Simulation summary

A Ga atom (bonded to 5 O; 2.95 Å from the defect) at an O vacancy with one H 4.0 Å away (charge -1; as H on metal; the missing O was bonded to 2 Ga and 2 Zn; the metals nearest to the vacant site are Ga at 1.3 Å, Zn at 1.8 Å, Zn at 2.1 Å, Zn at 3.2 Å and Zn at 3.4 Å) in amorphous Ga-Zn mixed oxide with a molar Ga-to-Zn ratio of 1:1 was studied in DFT-r2SCAN (remark: such values missed their lab check; a learned potential made the glass; metals trap two of the electrons), where its gallium-71 quadrupolar coupling C_Q equals 21.0 MHz and its electric field gradient asymmetry parameter equals 0.26.

Within LAK on r²SCAN geometries, a Ga atom (bonded to 4 O; to 5 O without the defect; 2.36 Å from the defect) at an O vacancy (charge +2; the missing O was bonded to 3 Ga and 1 Zn; nearest metals Ga at 2.4 Å, Ga at 2.4 Å, Ga at 2.5 Å, Zn at 2.7 Å and Zn at 3.0 Å) in amorphous Ga-Zn oxide (Ga:Zn = 2:1) (remark: such values missed their lab check; a learned potential made the glass; includes a lasting rearrangement of the glass) is found to have a gallium-71 quadrupolar coupling C_Q of -17.3 MHz.

A Ga atom (bonded to 5 O; 3.30 Å from the defect) at an O vacancy holding two H (charge 0; as two H on metals; the missing O was bonded to 3 Ga; nearest metals Ga at 1.8 Å, Ga at 1.9 Å, Ga at 2.0 Å, Ga at 2.8 Å and Ga at 3.2 Å) in amorphous form of Ga2O3 was studied in DFT-r2SCAN (remark: such values missed their lab check; a learned potential made the glass), where its gallium-71 quadrupolar coupling C_Q equals -11.7 MHz and its electric field gradient asymmetry parameter equals 0.57.

A Ga atom (bonded to 5 O; 2.41 Å from the defect) at an O vacancy (charge 0; the missing O was bonded to 4 Ga; nearest metals Ga at 1.5 Å, Ga at 2.0 Å, Ga at 2.3 Å, Ga at 2.4 Å and Ga at 3.3 Å) in amorphous In-Ga oxide (In:Ga = 1:5) was studied in HSE06 on r²SCAN geometries (remark: such values missed their lab check; a learned potential made the glass), where its gallium-71 quadrupolar coupling C_Q equals -14.0 MHz.

Within LAK on r²SCAN geometries, a Ga atom (bonded to 4 O; to 5 O without the defect; 2.40 Å from the defect) at an O vacancy (charge 0; the missing O was bonded to 1 In and 2 Ga; nearest metals Ga at 1.5 Å, In at 1.9 Å, Ga at 2.4 Å, In at 3.2 Å and Ga at 3.6 Å) in amorphous In-Ga oxide (In:Ga = 1:2) (remark: such values missed their lab check; a learned potential made the glass) is found to have a gallium-71 quadrupolar coupling C_Q of 20.1 MHz.

Within LAK on r²SCAN geometries, a Ga atom (bonded to 4 O; 3.76 Å from the defect) at interstitial H (charge -1; as a hydroxyl; nearest metals Zn at 2.4 Å, Zn at 2.4 Å, Zn at 2.7 Å, Zn at 2.9 Å and Ga at 3.3 Å) in amorphous Ga-Zn oxide (Ga:Zn = 1:2) (remark: such values missed their lab check; a learned potential made the glass; metals trap two of the electrons, and in HSE06 such forms are almost never as stable as charge +1; includes a lasting rearrangement of the glass) is found to have a gallium-71 quadrupolar coupling C_Q of 9.3 MHz.

A Ga atom (bonded to 4 O at 1.81 to 1.92 Å) (the higher in coupling of 2 such) in amorphous oxide with a metal composition of In:Ga:Zn = 2:3:1 (non-defective cell, melt-quench realization 8) was studied in HSE06 on r²SCAN geometries (remark: such values missed their lab check; a learned potential made the glass), where its gallium-71 quadrupolar coupling C_Q equals 34.7 MHz.

A Ga atom (with a share of the trapped electrons; neighbours O at 1.86, 1.95 and 1.98 Å; nearest metal In at 2.62 Å; 1.84 Å from the defect) at an O vacancy holding one H (charge -1; as H on metal; the missing O was bonded to 3 In and 1 Ga; nearest metals Ga at 1.8 Å, In at 2.2 Å, In at 2.4 Å, In at 2.5 Å and Ga at 3.4 Å) in amorphous oxide with a metal composition of In:Ga:Zn = 2:1:2 was studied in HSE06 on r²SCAN geometries (remark: such values missed their lab check; a learned potential made the glass; it may ionize in a larger cell; metals trap two of the electrons, and in HSE06 such forms are almost never as stable as charge +1), where its gallium-71 quadrupolar coupling C_Q equals -26.9 MHz and its electric field gradient asymmetry parameter equals 0.38.

Within DFT-r2SCAN, a Ga atom (bonded to 4 O at 1.80 to 1.89 Å) in amorphous Ga-Zn mixed oxide with a molar Ga-to-Zn ratio of 5:1 (non-defective cell, melt-quench realization 3) (remark: such values missed their lab check; a learned potential made the glass) is found to have a gallium-71 quadrupolar coupling C_Q of -11.0 MHz and an electric field gradient asymmetry parameter of 0.21.

A Ga atom (bonded to 5 O; 3.42 Å from the defect) at interstitial H (charge -1; as H on metal; nearest metals In at 1.8 Å, Ga at 2.5 Å, Zn at 2.7 Å, In at 3.0 Å and Ga at 3.1 Å) in amorphous oxide with a metal composition of In:Ga:Zn = 3:2:1 was studied in HSE06 on r²SCAN geometries (remark: such values missed their lab check; a learned potential made the glass; usually not the lowest form at this charge; the sign means little, as η is near 1), where its gallium-71 quadrupolar coupling C_Q equals -30.4 MHz.

A Ga atom (with a share of the trapped electrons; neighbours O at 1.85, 1.90 and 1.92 Å; nearest metal Ga at 2.44 Å; 1.75 Å from the defect) at an O vacancy (charge 0; the missing O was bonded to 1 In and 2 Ga; nearest metals Ga at 1.6 Å, Ga at 1.8 Å, In at 2.5 Å, Ga at 3.0 Å and Zn at 3.2 Å) in amorphous oxide with a metal composition of In:Ga:Zn = 1:3:2 was studied in DFT-r2SCAN (remark: such values missed their lab check; a learned potential made the glass; the sign means little, as η is near 1), where its gallium-71 quadrupolar coupling C_Q equals -19.5 MHz and its electric field gradient asymmetry parameter equals 0.96.

A Ga atom (bonded to 5 O; 3.84 Å from the defect) at interstitial H (charge -1; as H on metal; nearest metals Ga at 1.6 Å, Ga at 1.6 Å, Ga at 2.5 Å, Ga at 3.1 Å and Ga at 3.3 Å) in amorphous oxide with a metal composition of In:Ga:Zn = 1:4:1 was studied in DFT-r2SCAN (remark: such values missed their lab check; a learned potential made the glass; usually not the lowest form at this charge; includes a lasting rearrangement of the glass), where its gallium-71 quadrupolar coupling C_Q equals 16.9 MHz and its electric field gradient asymmetry parameter equals 0.87.

Within DFT-r2SCAN, a Ga atom (bonded to 5 O at 1.85 to 2.14 Å) in amorphous oxide with a metal composition of In:Ga:Zn = 1:2:1 (non-defective cell, melt-quench realization 6) (remark: such values missed their lab check; a learned potential made the glass) is found to have a gallium-71 quadrupolar coupling C_Q of 17.0 MHz and an electric field gradient asymmetry parameter of 0.46.

A Ga atom (bonded to 4 O; 3.45 Å from the defect) at interstitial H (charge -1; as a hydroxyl; nearest metals Zn at 2.3 Å, Zn at 2.5 Å, Zn at 2.8 Å, Zn at 3.0 Å and Zn at 3.4 Å) in amorphous Ga-Zn mixed oxide with a molar Ga-to-Zn ratio of 1:5 was studied in LAK on r²SCAN geometries (remark: such values missed their lab check; a learned potential made the glass; metals trap two of the electrons, and in HSE06 such forms are almost never as stable as charge +1; includes a lasting rearrangement of the glass; the sign means little, as η is near 1), where its gallium-71 quadrupolar coupling C_Q equals -11.2 MHz.